DFT results

1. missing O atom near the interface of amorphous Al2O3 with amorphous SiO2, 5.2 Å into the amorphous Al2O3 from interface 1: r2SCAN (remark: one site in one model; the glass itself may hold the carrier; includes a wider rearrangement of the stack; the carrier is trapped on other atoms nearby; a lower structure may be missing; the same calculation in HSE06 missed its lab check) ε(+2/0) − E_VBM, a-Al2O3 3.64 eV
2. a Ga vacancy near the interface of Al2O3 on As-terminated In0.5Ga0.5As(001), 5.4 Å into the In0.5Ga0.5As from interface 1, the upper As-terminated (001) face of In0.5Ga0.5As against Al2O3, at a site bonded to 4 As: HSE06 (remark: one site in one model; one charge is only metastable; the defect moves or rebonds away from this site; this method missed its lab check) ε(+2/+1) − E_VBM, a-Al2O3 3.75 eV, thermodynamic transition level (+2/+1), energy below the conduction band minimum of amorphous Al2O3 1.69 eV, E(+1/-3) − E_V, with E_V of In0.5Ga0.5As 0.58 eV, depth of the (+1/-3) level below the In0.5Ga0.5As conduction band minimum -0.06 eV, ε(+1/-3) − E_VBM, a-Al2O3 4.65 eV, thermodynamic transition level (+1/-3), energy below the conduction band minimum of amorphous Al2O3 0.79 eV
3. Al-vacancy defect near the interface between Al2O3 and Al0.25Ga0.75N(0001), 0.8 Å into the Al0.25Ga0.75N from interface 1, the Ga face, (0001), of Al0.25Ga0.75N against Al2O3, at a site bonded to 3 N + 1 O: HSE06 (remark: one site in one model; the defect moves or rebonds away from this site; includes a wider rearrangement of the stack; not converged with the cell's size; this method missed its lab check) ε(+3/+2) − E_VBM, a-Al2O3 1.68 eV, thermodynamic transition level (+3/+2), energy below the conduction band minimum of amorphous Al2O3 3.76 eV